crystal  symmetry  theory  density of states within about 0.2 eV of the Fermi level [states/eV per atom]
epsilon-TaN  No. 189  HSE06 hybrid DFT  0.065
MoWTiHf2N5  Imm2  BEEF-vdW  0.369